Simulation summary

We ran PBEsol on a neutral Co monovacancy (V_Co) in Li2Co3NbO8 (R-3m) (28-atom cell, from the pure elements) and found that its ΔE_f is 2.86 eV.
We ran r²SCAN on a neutral As vacancy (site 6 of 6) in Ga7AlAs8 (Pm) (32-atom cell, from the pure elements) and found that its ΔE_f is 3.79 eV.
We ran PBE+D3(BJ) on As incorporated on the S sublattice (As_S) in antimony sulfobromide (SbSBr) (Pnma) (1 in 8) and found that its lattice parameter a is 8.249 Å, its lattice constant b is 3.930 Å, its unit cell dimension c is 9.703 Å, its average distance from the impurity site to the 3 nearest atoms is 2.728 Å and its relative change in volume per atom is 0.609 %.
We ran PBE on Ta incorporated on the Nb sublattice (Ta_Nb) in WC-type niobium nitride (25% Ta) and found that its DOS near E_F (about ±0.4 eV) is 0.110 states/eV per atom.